DFT results

BeZn2Te3, thin (100)-oriented layer, about 8 Å thick ({110} on the underlying cubic axes), with Se for the outermost Te; GGA-PBEsol; electron affinity 3.75 eV
Na2HSI [P21/m], P substituting for S, 1 in 8; DFT-LDA; net spin moment of the cell 1.006 μB